Computed values

crystal & functional & ideal work of separation (W$_{sep}$) [J/m^2] & shortest distance across the interface [Å] & interfacial dipole [eV] \\
\hline
tetragonal zinc fluoride (110)/monoclinic LSO(10-1) interface & r2SCAN+rVV10 & 1.17 & 1.99 & 0.892 \\